DFT results

formula, symmetry, theory, hydrogenic donor ionization energy E_D [meV], orbit radius of a donor electron in the hydrogenic model [angstrom], ε_static (point-charge screening)
silver zinc gallium sulfide (AgZnGaS3), #122, r²SCAN, 33.7, 23.7, 9.0
pyrite-type ZnSe2, Pa-3, r²SCAN, 15.9, 21.5, 20.9
Ag2GeTeS2, #44, r2SCAN+rVV10, 10.9, 54.2, 12.1
Sb3AsS6, Pmc21, r2SCAN+rVV10, 5.0, 30.6, 52.3
zinc-blende MgSe, #216, r2SCAN+rVV10, 74.4, 14.7, 6.6
SrCaSi, Pnma, r²SCAN, 8.5, 33.6, 24.5
Cu2MgSiSe4, #82, r2SCAN+rVV10, 27.7, 28.3, 9.2
magnesium indium telluride (Mg2In2Te5), #164, r2SCAN+rVV10, 8.1, 59.9, 14.9